DFT results

With r2SCAN meta-GGA, we obtain for Rb3Li2RhF9 (space group P-3m1) an E_form of -2.69 eV/atom.

Calculations on MnTiN2 (space group Pnma) with r2SCAN meta-GGA yield an E_form of -1.27 eV/atom.

With r2SCAN meta-GGA, we obtain for Sn₈IrSr₂ (space group P4/mmm, No. 123) an E_form of -0.32 eV/atom.

Calculations on AgMgDy (space group P6̄2m, No. 189) with r2SCAN meta-GGA yield an E_form of -0.28 eV/atom.

Calculations on NaLi2Rh3O6 (space group C2/m) with r2SCAN meta-GGA yield an E_form of -1.39 eV/atom.

Calculations on Ag5AuSn (space group C2/c) with r2SCAN meta-GGA yield an E_form of 0.05 eV/atom.

With r2SCAN meta-GGA, we obtain for CuRh₆Ti₅ (space group Immm, No. 71) an E_form of -0.76 eV/atom.

With r2SCAN meta-GGA, we obtain for ZnZr₈ (space group I4/mmm, No. 139) an E_form of 0.00 eV/atom.

With r2SCAN meta-GGA, we obtain for Eu₂Si (space group Pnma, No. 62) an E_form of -0.53 eV/atom.

With r2SCAN meta-GGA, we obtain for NbAgSe₂ (space group P6₃/mmc, No. 194) an E_form of -0.70 eV/atom.

Calculations on PtPd₂Ca₈ (space group Cm, No. 8) with r2SCAN meta-GGA yield an E_form of -0.47 eV/atom.

Calculations on NiSi₆₄ (space group R3̄m, No. 166) with r2SCAN meta-GGA yield an E_form of 0.01 eV/atom.

With r2SCAN meta-GGA, we obtain for Ga₆Ag (space group P4/mmm, No. 123) an E_form of 0.11 eV/atom.

With r2SCAN meta-GGA, we obtain for NiRhIr (space group C2/m) an E_form of 0.03 eV/atom.

Calculations on Fe₃UB₂ (space group P6/mmm, No. 191) with r2SCAN meta-GGA yield an E_form of -0.24 eV/atom.

Calculations on CsLiScBr5 (space group C2/c) with r2SCAN+rVV10 yield an E_form of -1.91 eV/atom.

Calculations on Ni₇Y₃As₄ (space group C2/m, No. 12) with r2SCAN meta-GGA yield an E_form of -0.77 eV/atom.

Calculations on Ag₄CuPd (space group C2/m, No. 12) with r2SCAN meta-GGA yield an E_form of 0.01 eV/atom.

Calculations on Ga₃Pd₄La₂Si (space group P4̄m2, No. 115) with r2SCAN meta-GGA yield an E_form of -0.88 eV/atom.

Calculations on Sn₃Pd₂Mg₃ (space group Cmcm, No. 63) with r2SCAN meta-GGA yield an E_form of -0.38 eV/atom.

Calculations on Pd₃SrSb (space group Imma, No. 74) with r2SCAN meta-GGA yield an E_form of -0.67 eV/atom.

With r2SCAN+U, we obtain for FeSO4·2H2O (space group Pccn) an E_form of -1.37 eV/atom.

With r2SCAN meta-GGA, we obtain for GaInCa₂O₅ (space group Cmc2₁, No. 36) an E_form of -2.55 eV/atom.

With r2SCAN meta-GGA, we obtain for Zn₅ZrMg₄ (space group P4/mmm, No. 123) an E_form of -0.13 eV/atom.